Na$_2$AuPO$_4$ (I$\bar{4}$2m); r2SCAN+D3(BJ)-ATM (remark: doubtful: it includes the strain energy of another functional's geometry); formation energy from the elements -1.8 eV/atom
RhIn$_2$ (P4/mmm); PBEsol; formation energy from the elements -0.3 eV/atom